Calculated properties

According to r2SCAN+rVV10, CaNi₄Bi₁₂ (space group Im3̄, No. 204) has a PDOS(EF) of calcium 3d orbitals per eV per atom of Ca of 0.28, a PDOS(EF) of nickel 3d orbitals per eV per atom of Ni of 0.59, a PDOS(EF) of bismuth 6s orbitals per eV per atom of Bi of 0.058 and a PDOS(EF) of bismuth 6p orbitals per eV per atom of Bi of 0.42.